DFT results

## MgHgSeTe (R3m), (11-20) surface, 8.9 Å film
DFT-PBEsol results
average nearest-neighbor distance ⟨dNN⟩: 2.642 Å
geometric slab thickness excluding atomic radii: 7.704 Å
separation of the closest pair of atoms: 2.532 Å

## ordered Sc2Se0.5Te2.5 (Cm, #8), atomically thin sheet, 2 layers thick
rev-vdW-DF2 results
average nearest-neighbor distance ⟨dNN⟩: 2.799 Å
thickness t measured between outermost atomic centres: 17.21 Å
average interlayer spacing: 9.957 Å

## anti-NiAs-type NbN, (10-10) surface plane, t_film = 7.7 Å
DFT-PBE results
average nearest-neighbor distance ⟨dNN⟩: 2.152 Å
geometric slab thickness excluding atomic radii: 6.441 Å
separation of the closest pair of atoms: 2.123 Å

## PtCuAl3 (P3m1), (11-20) surface, 6.4 Å film
DFT-PBE results
average nearest-neighbor distance ⟨dNN⟩: 2.503 Å
geometric slab thickness excluding atomic radii: 4.442 Å
separation of the closest pair of atoms: 2.464 Å

## Ni2In3 (P-3m1, #164), (0001) surface plane, t_film = 15.9 Å
DFT-PBEsol results
average nearest-neighbor distance ⟨dNN⟩: 2.623 Å
geometric slab thickness excluding atomic radii: 14.29 Å
separation of the closest pair of atoms: 2.603 Å

## ordered CdSe0.5Te0.5 (Pmn21, #31), (100) surface plane, t_film = 6.7 Å
DFT-r2SCAN results
average nearest-neighbor distance ⟨dNN⟩: 2.657 Å
geometric slab thickness excluding atomic radii: 5.016 Å
separation of the closest pair of atoms: 2.580 Å

## Na4ZrCO6 (C2, #5), (100) surface plane, t_film = 14.0 Å
DFT-PBE results
average nearest-neighbor distance ⟨dNN⟩: 1.826 Å
geometric slab thickness excluding atomic radii: 12.45 Å
separation of the closest pair of atoms: 1.288 Å

## Bi2Sb4Te9 (C2/m), sheet, 1 layer
PBE+D3(BJ) results
average nearest-neighbor distance ⟨dNN⟩: 3.029 Å
thickness t measured between outermost atomic centres: 7.585 Å
cell length a: 4.270 Å
cell parameter along the b axis: 22.25 Å

## Cr2NCl (P3m1), (11-20) surface, 6.3 Å film
DFT-PBEsol results
remark: doubtful
average nearest-neighbor distance ⟨dNN⟩: 1.908 Å
geometric slab thickness excluding atomic radii: 6.687 Å
separation of the closest pair of atoms: 1.703 Å

## RuIr6 (C2/m, #12), (100) surface plane, t_film = 4.2 Å
DFT-PBEsol results
average nearest-neighbor distance ⟨dNN⟩: 2.561 Å
geometric slab thickness excluding atomic radii: 3.280 Å
separation of the closest pair of atoms: 2.542 Å

## Sb2SSeTe (R3m), sheet, 3 layers
PBE+D3(BJ) results
average nearest-neighbor distance ⟨dNN⟩: 2.857 Å
thickness t measured between outermost atomic centres: 25.85 Å
average interlayer spacing: 9.501 Å

## TiNbC2 (R-3m, #166), (11-20) surface plane, t_film = 7.7 Å
DFT-PBEsol results
average nearest-neighbor distance ⟨dNN⟩: 2.107 Å
geometric slab thickness excluding atomic radii: 6.153 Å
separation of the closest pair of atoms: 2.025 Å

## IrCo2 (P-3m1, #164), (11-20) surface plane, t_film = 6.6 Å
DFT-PBE results
average nearest-neighbor distance ⟨dNN⟩: 2.422 Å
geometric slab thickness excluding atomic radii: 5.139 Å
separation of the closest pair of atoms: 2.358 Å

## MoGeSi (I4mm, #107), (110) surface plane, t_film = 11.5 Å
DFT-PBEsol results
average nearest-neighbor distance ⟨dNN⟩: 2.567 Å
geometric slab thickness excluding atomic radii: 9.379 Å
separation of the closest pair of atoms: 2.498 Å

## PdNiBi2 (P-3m1), (11-20) surface, 8.5 Å film
DFT-PBE results
average nearest-neighbor distance ⟨dNN⟩: 2.680 Å
geometric slab thickness excluding atomic radii: 6.404 Å
separation of the closest pair of atoms: 2.618 Å

## Ga2AlNAs2 (Imm2, #44), (100) surface plane, t_film = 7.4 Å
DFT-PBEsol results
average nearest-neighbor distance ⟨dNN⟩: 2.164 Å
geometric slab thickness excluding atomic radii: 6.340 Å
separation of the closest pair of atoms: 1.851 Å

## In3Al2P4Sb (Cm, #8), (010) surface plane, t_film = 4.1 Å
DFT-PBEsol results
average nearest-neighbor distance ⟨dNN⟩: 2.418 Å
geometric slab thickness excluding atomic radii: 3.545 Å
separation of the closest pair of atoms: 2.294 Å

## Cu (Fm-3m), (311) surface, 9.7 Å film
DFT-PBEsol results
average nearest-neighbor distance ⟨dNN⟩: 2.466 Å
geometric slab thickness excluding atomic radii: 8.420 Å
separation of the closest pair of atoms: 2.448 Å

## Ta2O5 (Pmmn, #59), (010) surface plane, t_film = 19.7 Å
DFT-PBE results
average nearest-neighbor distance ⟨dNN⟩: 1.915 Å
geometric slab thickness excluding atomic radii: 17.61 Å
separation of the closest pair of atoms: 1.866 Å

## HfTiN (Cmmm, #65), (010) surface plane, t_film = 3.7 Å
DFT-r2SCAN results
average nearest-neighbor distance ⟨dNN⟩: 2.095 Å
geometric slab thickness excluding atomic radii: 2.841 Å
separation of the closest pair of atoms: 2.072 Å

## TiNbSi4 (F222, #22), (110) surface plane, t_film = 6.3 Å
DFT-PBE results
average nearest-neighbor distance ⟨dNN⟩: 2.457 Å
geometric slab thickness excluding atomic radii: 5.643 Å
separation of the closest pair of atoms: 2.386 Å

## CsCl-type CsI (Pm-3m), (110) surface, 6.6 Å film
DFT-PBE results
average nearest-neighbor distance ⟨dNN⟩: 3.935 Å
geometric slab thickness excluding atomic radii: 3.282 Å
separation of the closest pair of atoms: 3.935 Å

## SnSSe (P63mc), sheet, 1 layer
PBE+D3(BJ) results
average nearest-neighbor distance ⟨dNN⟩: 2.640 Å
thickness t measured between outermost atomic centres: 3.086 Å
cell length a: 3.742 Å

## CoCu (P-6m2, #187), (11-20) surface plane, t_film = 6.2 Å
DFT-PBE results
average nearest-neighbor distance ⟨dNN⟩: 2.392 Å
geometric slab thickness excluding atomic radii: 4.989 Å
separation of the closest pair of atoms: 2.307 Å